DFT results

Compound  System  Method  Remark  Result
bare copper(110)  reaction MoCl5 → MoCl5* (between the inhibitors) at a full inhibitor layer of aniline (bound by aniline → C6H6N* + ½ H2; 3.7 per nm²), 1.08 nm² slab cell, gas phase at 10 Pa  transition-state theory on optB88-vdW//r2SCAN+rVV10  not checked against measurements; each molecule is taken to wait as the bound ion; from a constrained structure, not a true saddle; the top may be a constrained point on the way into the layer; with estimated vibrations  base-10 logarithm of the reverse rate coefficient in s⁻¹ at 400 °C 11.6
OH-terminated amorphous HfO2 (6.7 OH nm⁻²)  reaction [C6H6N]* + Hf(OiPr)4 → OiPr* + [C6H6N]Hf(OiPr)3 (Hf(OiPr)4 = tetraisopropoxohafnium) at a full inhibitor layer of aniline (bound by aniline + OH* → C6H6N* + H2O; 4.2 per nm²), less one molecule per cell,, 1.19 nm² slab cell, gas phase at 10 Pa  transition-state theory on ωB97M-V//r2SCAN+rVV10  not checked against measurements; from a constrained structure, not a true saddle; in the adsorbed product the ligand only bridges to the surface; one patch of a glass that a learned potential made; with estimated vibrations  base-10 logarithm of the reverse rate coefficient in s⁻¹ at 250 °C 7.3
bare ruthenium(0001)  reaction C6H9* + H2O → BuCCH + OH* at a full inhibitor layer of 1-hexyne (bound by BuCCH → C6H9* + ½ H2; 6.3 per nm²), 1.57 nm² slab cell, gas phase at 10 Pa  transition-state theory on optB88-vdW//r2SCAN+rVV10  r2SCAN+rVV10 missed its lab check on layers' densities and losses; a higher saddle may lie on the way; a lower path may exist; other bonds change too  base-10 logarithm of the reverse rate coefficient in s⁻¹ at 250 °C 5.4
clean TiN(100)  reaction [C2H5S]* + Ru(tmm)(CO)3 → [C2H5S]Ru(tmm)(CO)2* + CO (Ru(tmm)(CO)3 = tricarbonyl(trimethylenemethane)ruthenium) at a full inhibitor layer of diethyl sulfide (bound by Et2S → C2H5S* + C2H5*; 2.2 per nm²), 1.78 nm² slab cell, gas phase at 10 Pa  transition-state theory on optB88-vdW//r2SCAN+rVV10  not checked against measurements; a higher saddle may lie on the way; an unconfirmed saddle; other bonds change too; with estimated vibrations  base-10 logarithm of the reverse rate coefficient in s⁻¹ at 250 °C 3.3
bare W(110)  reaction C9H13O3Si* + H2O → SiPh(OMe)3 + OH* at a full inhibitor layer of trimethoxy(phenyl)silane (bound by SiPh(OMe)3 → SiC9H13O3* + ½ H2; 1.3 per nm²), 1.48 nm² cell, gas at 10 Pa  transition-state theory on optB88-vdW//r2SCAN+rVV10  r2SCAN+rVV10 missed its lab check on layers' densities and losses; a higher saddle may lie on the way; crowded by its periodic images; some of the layer's molecules broke further as it was packed  base-10 logarithm of the reverse rate coefficient in s⁻¹ at 250 °C -0.4; log10 of the reactive sticking coefficient at 250 °C -10.3
bare molybdenum(110)  reaction C4H10N* + H2 → BuNH2 + H* at a full inhibitor layer of butylamine (bound by BuNH2 → C4H10N* + ½ H2; 5.9 per nm²), 1.54 nm² slab cell, gas phase at 10 Pa  transition-state theory on r2SCAN+rVV10  this method missed its lab check on layers' densities and losses; a barrierless path may exist; a higher saddle may lie on the way  base-10 logarithm of the reverse rate coefficient in s⁻¹ at 250 °C 9.0; log10 of the reactive sticking coefficient at 250 °C -5.8